First-principles data

With hybrid DFT (HSE06), we obtain for a neutral germanium antisite on the nickel site (Ge_{Ni}) in cubic Sr3Ni4Ge4 (I-43m, cubic) (33-atom supercell, elemental reference states) (remark: doubtful: it includes the strain energy of another functional's geometry) a formation energy of 0.5 eV.

With PET-MAD-S 1.6 (machine-learned potential), we obtain for a neutral rubidium monovacancy (V_{Rb}) in tetragonal Rb2NaNbOF5 (I4mm, tetragonal) (30-atom supercell, elemental reference states) a formation energy of 1.3 eV.

With r2SCAN+SOC, we obtain for a neutral Y vacancy (next to 2 Bi, 3 Ga and 10 Y) in Y10Ga3Bi3 (P-62m) (32-atom cell, from the pure elements) (remark: doubtful: it includes the strain energy of another functional's geometry) a formation energy of 3.3 eV.

With WC, we obtain for a neutral oxygen monovacancy (V_{O}) (next to 1 Ga and 1 Ge) in trigonal Sr3Ga3Ge2TaO14 (P321, trigonal) (46-atom supercell, elemental reference states) (remark: doubtful: it includes the strain energy of another functional's geometry) a formation energy of 3.7 eV.

With DFT-PBEsol, we obtain for neutral interstitial lanthanum (La_{i}) in tetragonal LaRu2GeP (I4mm, tetragonal) (25-atom supercell, elemental reference states) a formation energy of 6.2 eV.

With hybrid DFT (HSE06), we obtain for a neutral iridium monovacancy (V_{Ir}) in tetragonal YTiIr2Al (I-4m2, tetragonal) (25-atom supercell, elemental reference states) (remark: doubtful: it includes the strain energy of another functional's geometry) a formation energy of 3.2 eV.

With vdW-DF3-opt2, we obtain for a neutral iridium monovacancy (V_{Ir}) (7-fold site) in monoclinic Y3Ir7Ni2 (C2/m, monoclinic) (36-atom supercell, elemental reference states) (remark: doubtful: it includes the strain energy of another functional's geometry) a formation energy of 2.0 eV.

Calculations on a neutral scandium antisite on the ruthenium site (Sc_{Ru}) in hexagonal ScRuGa (P-62m, hexagonal) (27-atom supercell, elemental reference states) with DFT (r2SCAN) yield a formation energy of 0.9 eV.

Calculations on a neutral selenium antisite on the tellurium site (Se_{Te}) in triclinic CuTe2Se2 (P-1, triclinic) (30-atom supercell, elemental reference states) with DFT (r2SCAN) yield a formation energy of 0.1 eV.

Calculations on neutral hydrogen in an interstitial position (H_{i}) in cubic NiSn2 (Fm-3m, cubic) (supercell size: 24 atoms, chemical potential limit: Sn-rich) with DFT-PBEsol yield a formation energy of 0.8 eV.

With DFT-PBEsol, we obtain for a neutral indium antisite on the silver site (In_{Ag}) in tetragonal AgInGa2 (P4/mmm, tetragonal) (32-atom supercell, elemental reference states) a formation energy of 0.3 eV.

With DFT-PBEsol, we obtain for a neutral B vacancy (site 2 of 2) in NpB6 (P4/mmm) (28-atom cell, B-rich) a formation energy of 1.4 eV.

Calculations on neutral interstitial copper (Cu_{i}) in rhombohedral CuInTe2 (R3m, rhombohedral) (28-atom supercell, elemental reference states) with DFT (r2SCAN) yield a formation energy of 1.0 eV.

Calculations on neutral interstitial iodine (I_{i}) in orthorhombic ordered CsCl0.25I0.75 (Cmmm, orthorhombic) (32-atom supercell, elemental reference states) with hybrid DFT (HSE06) (remark: doubtful: it includes the strain energy of another functional's geometry) yield a formation energy of 1.0 eV.

Calculations on a neutral aluminum monovacancy (V_{Al}) (next to 4 P) in orthorhombic GaAl5P3Sb3 (Pmm2, orthorhombic) (24-atom supercell, elemental reference states) with DFT (LDA) (remark: doubtful: it includes the strain energy of another functional's geometry) yield a formation energy of 4.5 eV.

With DFT-PBEsol, we obtain for a neutral indium antisite on the titanium site (In_{Ti}) in cubic Ti3In (Pm-3m, cubic) (supercell size: 32 atoms, chemical potential limit: In-rich) a formation energy of 0.1 eV.

With PBEsol+D3(BJ), we obtain for a neutral indium monovacancy (V_{In}) (site 5 of 7) in monoclinic In7P3AsSb3 (Cm, monoclinic) (42-atom supercell, elemental reference states) (remark: doubtful: it includes the strain energy of another functional's geometry) a formation energy of 1.7 eV.

Calculations on a neutral Si vacancy (9-fold site) in MgRh6Si4 (P-6m2) (33-atom cell, from the pure elements) with hybrid DFT (HSE06) (remark: doubtful: it includes the strain energy of another functional's geometry) yield a formation energy of 5.6 eV.

Calculations on a neutral platinum antisite on the hafnium site (Pt_{Hf}) in tetragonal Hf2MoPt (P4/mmm, tetragonal) (32-atom supercell, elemental reference states) with DFT (r2SCAN) yield a formation energy of 0.8 eV.

With MACE-MPA-0 (machine-learned potential), we obtain for a neutral lead monovacancy (V_{Pb}) (site 1 of 4) in triclinic Pb7STe6 (P-1, triclinic) (28-atom supercell, elemental reference states) a formation energy of 1.4 eV.

Calculations on a neutral lead antisite on the lithium site (Pb_{Li}) in beta-LiPb (Pm-3m, cubic) (supercell size: 32 atoms, chemical potential limit: Pb-rich) with vdW-DF yield a formation energy of 0.5 eV.

Calculations on a neutral Hg-on-Se antisite in HgZn2SSe2 (I-4m2) (30-atom cell, from the pure elements) with PET-OMat-S+D3(BJ) (machine-learned potential) yield a formation energy of 2.2 eV.

With hybrid DFT (HSE06), we obtain for a neutral germanium monovacancy (V_{Ge}) in tetragonal HfGeO4 (P4/nbm, tetragonal) (48-atom supercell, elemental reference states) (remark: doubtful: it includes the strain energy of another functional's geometry) a formation energy of 13.1 eV.

Calculations on a neutral aluminum antisite on the indium site (Al_{In}) in trigonal InGaAl4P6 (P3m1, trigonal) (48-atom supercell, elemental reference states) with DFT-PBEsol yield a formation energy of -1.0 eV.